perovskite sodium magnesium hydride by DFT-r2SCAN => calculated density 1.47 g/cm³, energy above the convex hull of competing phases 32 meV/atom, cohesive energy (E_coh) 2.23 eV per atom
cubic intermetallic MnCu3 (space group Pm-3m) by r²SCAN, quasi-harmonic to first order => r²SCAN orientation-averaged coefficient of linear thermal expansion at room temperature 15.8 ppm/°C, linear thermal expansivity α averaged from 300 K to 1000 K using the r2SCAN meta-GGA 16.4 ppm/°C, r2SCAN Grüneisen parameter γ at room temperature 1.97, r2SCAN thermal pressure coefficient at room temperature 6.29 MPa/K
hexagonal strontium magnesium molybdenum oxide SrMgMo3O8 (space group P63mc) by r²SCAN+U => V/N 14.0 Å^3/atom
tetragonal lanthanum nickel carbide LaNiC (space group P42/mmc), compare: mixture by PBEsol against the same mixture relaxed again => energy above the competing phase assemblage at the GGA-PBEsol level 20 meV/atom
tetragonal titanium copper hydride TiCu2H3 (space group P4/nmm) by DFT-r2SCAN => shear modulus G 54 GPa, modulus of elasticity 144 GPa
MgAgSn (space group F-43m) by r²SCAN+rVV10 => calculated density 6.21 g/cm³, energy above the convex hull of competing phases -12 meV/atom, cohesive energy (E_coh) 2.95 eV per atom, density of states at the Fermi level 0.33 per eV per atom
tetragonal thallium strontium telluride Tl4SrTe3 (space group I4/mcm), temperature: 600, bands: hse06, carriers: holes, doping: 19 by AMSET without the carriers' screening of phonons (r²SCAN's bands fitted to HSE06's, with spin-orbit coupling) => AMSET-predicted Seebeck coefficient α at nh = 10¹⁹ cm⁻³ and T = 600 K 198 uV/K, p-type PF_max (AMSET, 600 K) 3.2 μW/(cm K²), AMSET best-axis power factor S²σ at optimal hole doping at 600 K 4.6 μW/(cm K²), thermoelectric power factor (PF) anisotropy ratio, best/worst axis, with hole doping optimized for the best axis (AMSET, T = 600 K) 5.1, dimensionless figure of merit at 600 K, optimized over hole concentration, for an assumed phonon thermal conductivity 0.15
monoclinic tin vanadium oxide Sn5VO3 (space group P21) by DFT-r2SCAN => shear modulus G 27 GPa, modulus of elasticity 69 GPa
cubic intermetallic MgAl (space group Pm-3m) by DFT-r2SCAN => magnetic moment per atom 0.00 μ_B/atom
M'-yttrium tantalate by r²SCANh, of the electrons alone, at long wavelengths => Δn 0.084, real part of the refractive index 2.032
BaYZrN3 (space group C2/c) by HSEsol, of the electrons alone, at long wavelengths => Δn 0.108, real part of the refractive index 2.562
rhombohedral Pt4AsTe2 (space group R3m) by r²SCAN+D4 => V/N 21.0 Å^3/atom
cubic magnesium mercury selenide Mg3HgSe4 (space group P-43m) by Boltzmann equation in r²SCAN+rVV10 => Wigner coherence term as a fraction of the total lattice thermal conductivity at room temperature (r2SCAN, Boltzmann transport) 3.83 %, max-to-min anisotropy ratio of the phonon thermal conductivity at room temperature from r²SCAN BTE calculations 1.00, lattice thermal conductivity along the least conductive direction at room temperature (BTE, r2SCAN) 3.04 W m⁻¹ K⁻¹, mean relative phonon linewidth at room temperature (BTE, r2SCAN) 1.81 %, lattice thermal conductivity (κxx + κyy + κzz)/3 at room temperature (r2SCAN, BTE) 3.04 W m⁻¹ K⁻¹, mean phonon thermal conductivity κph at room temperature and 50 nm grain size calculated using r2SCAN with van der Waals corrections 1.9 W m⁻¹ K⁻¹
orthorhombic titanium beryllium silicide Ti4Be5Si3 (space group Amm2) by DFT-r2SCAN (remark: the magnetic order is undecided) => maximum local magnetic moment 0.30 μB, saturation magnetization 0.11 T, Fermi-level spin polarization magnitude 14 %, energy of the lowest non-ferromagnetic order relative to the ferromagnetic state 0.0 meV per magnetic atom
cubic gallium aluminum arsenide GaAl3As4 (space group P-43m), temperature: 300 by DFT-HSE06 => κL along c at room temperature (HSE06, phonon BTE) 49.11 W m⁻¹ K⁻¹
Ti2Ta2O9 (space group Cmmm) by DFT-HSE06 => magnetic moment per atom 0.00 μ_B/atom
monoclinic potassium bismuth oxide K11Bi5O12 (space group Cm) by DFT-HSE06 => calculated bandgap energy 1.26 eV
PbCuGe2O6 (space group P21/c) by r²SCAN+U => magnetic moment per atom 0.00 μ_B/atom
Ca3CdTe2Br4 (space group R3m) by HSE06+D3 => calculated bandgap energy 2.31 eV
HfSBr (space group R3m) by r²SCAN+rVV10 => calculated density 6.93 g/cm³, energy above the convex hull of competing phases 156 meV/atom, cohesive energy (E_coh) 5.28 eV per atom, density of states at the Fermi level 0.48 per eV per atom
Cu2In2TeS3 (space group C2) by DFT-HSE06 => maximum directional lattice thermal conductivity κ_lat at room temperature (BTE with HSE06 force constants) 6.52 W m⁻¹ K⁻¹
orthorhombic intermetallic Sr3LuBi3 (space group Pnma) by r²SCAN+rVV10 => V/N 37.5 Å^3/atom
orthorhombic zinc beryllium selenide ZnBe3Se4 (space group Pmn21) by DD-RSH-CAM with spin-orbit coupling => calculated lowest direct band-to-band transition energy minus band gap in DD-RSH-CAM 0.11 eV
KNa3InGa3BiSb15 (space group Pm) by perturbation theory (r²SCAN) => electronic dielectric constant supplied to AMSET 14.0
V3NiB5 (space group Cmcm) by DFT-r2SCAN => V/N 8.4 Å^3/atom
orthorhombic intermetallic ZrTi (space group Pmma) by DFT-r2SCAN => calculated density 5.67 g/cm³, cohesive energy (E_coh) 5.14 eV per atom, density of states at the Fermi level 0.905 per eV per atom
monoclinic magnesium telluride MgTe9 (space group C2), temperature: 300 by derived from AMSET without the carriers' screening of phonons (r²SCAN's bands fitted to HSE06's, with spin-orbit coupling), and from the phonons' Boltzmann equation (r²SCAN+rVV10) => peak p-type ZT at 600 K with the lattice thermal conductivity scaled from 300 K 0.62
RbBiSb (space group C2/m) by DFT-HSE06 => calculated Eg^dir 0.93 eV, calculated E_gap with SO coupling 0.35 eV
trigonal YZrONS (space group P-3m1), temperature: 300 by Boltzmann equation in the hybrid HSE06 => Tr(κph)/3 at room temperature at the HSE06 level 13.5 W m⁻¹ K⁻¹, HSE06 Boltzmann-transport lattice thermal conductivity κl along the poorest-conducting direction at room temperature 8.02 W m⁻¹ K⁻¹, ratio of κL along the most conductive direction to that along the least conductive at room temperature (Boltzmann transport, HSE06) 2.02, mean frequency-normalised phonon linewidth at room temperature from HSE06 Boltzmann transport 1.04 %, off-diagonal fraction κOD/κL at room temperature from phonon Boltzmann transport at the HSE06 level 1.37 %
cubic lithium aluminum chromium oxide LiAlCr4O8 (space group F-43m), (210) slab by r²SCAN+U (remark: may be polar) => γ_surf 1.75 J/m2
rhombohedral Li10Au3Ge3Te2 (space group R3m) by DFT-r2SCAN => E_f -0.67 eV per atom
orthorhombic molybdenum tetrasulfide (space group Cccm) by r²SCAN+rVV10 => E_f -0.33 eV per atom